First-principles data

Compound; Method; Remark; Result
interface between Rh(001) and Pt-terminated delafossite-structured PtCoO₂(0001); r2SCAN+rVV10; -; "work of separation 5.58 J/m²; work of adhesion (at most twice the metal's surface energy) 5.58 J/m²; contact angle 35 degrees; spacing 2.18 Å"
Ir₂Si/GaN(0001) stack; r2SCAN with HSE06 band edges; this method failed its lab check; "electron barrier 0.71 eV; hole barrier 2.44 eV"